Computed values

Compound & Symmetry & Case & Functional & Remark & Result \\
\hline
ZrN & Fm-3m & under a constant hydrostatic tension of 2 GPa, in tension along [100], other stresses relaxed, stress and strain counted from the hydrostatic state & r²SCAN & - & transverse strain (along [010], at 1% tensile strain) -0.2 %; transverse strain (along [010], at 2.5% tensile strain) -0.4 %; transverse strain (along [010], at 5% tensile strain) -0.8 %; transverse strain (along [010], at 7.5% tensile strain) -1.1 % \\
tetragonal Pt2Si & I4/mmm, #139 & [001] tensile deformation with full transverse and shear relaxation & r²SCAN & - & transverse strain (along [100], at 1% tensile strain) -0.3 %; transverse strain (along [100], at 2.5% tensile strain) -0.7 %; transverse strain (along [100], at 5% tensile strain) -1.4 %; transverse strain (along [100], at 7.5% tensile strain) -2.0 %; transverse strain (along [100], at 10% tensile strain) -2.6 %; transverse strain (along [100], at 12.5% tensile strain) -3.1 % \\
BeTe & F-43m & in tension along [100], other stresses relaxed & r²SCAN & past the first instability in r2SCAN & transverse strain (perpendicular to the load and to [010], at 30% tensile strain) -3.6 %; transverse strain (perpendicular to the load and to [010], at 32.5% tensile strain) -3.6 %; transverse strain (perpendicular to the load and to [010], at 35% tensile strain) -3.5 %; transverse strain (perpendicular to the load and to [010], at 37.5% tensile strain) -3.5 %; transverse strain (perpendicular to the load and to [010], at 40% tensile strain) -3.3 %; transverse strain (perpendicular to the load and to [010], at 42.5% tensile strain) -3.2 % \\
cubic NiAl & Pm-3m, #221 & [100] compression with full transverse and shear relaxation & r²SCAN & past the first instability in r2SCAN & transverse strain (along [010], at 10% compressive strain) 4.0 % \\
Si & Fd-3m, #227 & ordered alloy with Te substituting for 1 of 16 Si atoms, R3m Si15Te cell, zero net charge, [111] tensile loading, transverse and shear stresses relaxed & r²SCAN & the cell distorts with no load, and only one orientation of that was followed; a metastable form, as the cell has a lower one with no load & transverse strain (along [1-10], at 15% tensile strain) -1.9 %; transverse strain (along [1-10], at 16.2% tensile strain) -1.9 %; transverse strain (along [1-10], at 16.9% tensile strain) -1.9 %; transverse strain (along [1-10], at 17.2% tensile strain) -1.9 %; transverse strain (along [1-10], at 17.5% tensile strain) -1.8 % \\
cubic NbC & Fm-3m, #225 & [110] tensile deformation with full transverse and shear relaxation & r²SCAN & - & transverse strain (along [001], at 1% tensile strain) -0.1 %; transverse strain (along [001], at 2.5% tensile strain) -0.3 %; transverse strain (along [001], at 5% tensile strain) -0.7 %; transverse strain (along [001], at 7.5% tensile strain) -1.1 % \\
Mo & Im-3m & ordered alloy with Be on 1 of 16 Mo sites, neutral Mo15Be cell of symmetry Pm-3m, in tension along [100], other stresses relaxed & r²SCAN & - & transverse strain (perpendicular to the load and to [010], at 13.8% tensile strain) -4.0 %; transverse strain (perpendicular to the load and to [010], at 15% tensile strain) -4.6 % \\
tetragonal VAl3 & I4/mmm, #139 & D0₂₂, uniaxial tension along [100], other stresses relaxed & r²SCAN & run without spin, though a magnetic state lies lower at the highest stress & transverse strain (along [010], at 1% tensile strain) -0.4 %; transverse strain (along [010], at 2.5% tensile strain) -0.9 %; transverse strain (along [010], at 5% tensile strain) -1.8 %; transverse strain (along [010], at 7.5% tensile strain) -2.7 %; transverse strain (along [010], at 10% tensile strain) -3.7 %; transverse strain (along [010], at 12.5% tensile strain) -5.2 % \\